Simulation summary

We ran r2SCAN on a sheet of TiPtS3Se (using the SnPtS3Se cell parameters) (remark: doubtful) and found that its ionization energy is 6.49 eV.
When CdZnO2 (space group P3m1) is calculated with PBE, the lattice constant a is 3.437 Å, the lattice constant c is 11.33 Å, the density is 6.010 g/cm³, the mean distance to the nearest neighbour is 2.064 Å, the shortest distance from O to its first shell of neighbours is 1.969 Å and the longest distance from O to its first shell of neighbours is 2.231 Å.
We ran SevenNet-0 (machine-learned potential) on monoclinic ordered Ge0.25Si0.75 (space group P2/m) ((100) in-plane biaxial strain of -0.8%) and found that its volume is 20.9 Å³/atom.
We ran MACE-MPA-0 (machine-learned potential) on GeZr3O8 (space group Pmmm) and found that its formation energy is -2.87 eV/atom.